First-principles data

amorphous SiO2 with 4.1 OH per nm², tetrakis(dimethylamido)molybdenum adsorbed, 1.45 nm² cell / r²SCAN+rVV10 (remark: not checked against measurements; one patch of a glass that a learned potential made; the slab has a lower form) / molecular E_ads, negative for exothermic adsorption -1.38 eV